Calculated properties

ordered PbHf0.5Zr0.5O3 in P4mm, m/n superlattice, m = 2, n = 2
functional: SevenNet-l3i5+D3(BJ) (machine-learned potential)
volume per atom: 15 Å^3/atom

ordered MgS0.25Se0.25Te0.5 in P4mm
functional: LDA
volume per atom: 22 Å^3/atom

ordered Sn0.25Si0.75 in P3m1
functional: LDA
volume per atom: 23 Å^3/atom

PtAu in Cmmm, m/n superlattice, m = 3, n = 3
functional: EAM (force field)
volume per atom: 16 Å^3/atom